Calculated properties

Within DFT (r2SCAN), Tl2Y2S3O [#6] is found to have a hole eff. mass (directional harmonic avg.) of 0.453 m₀.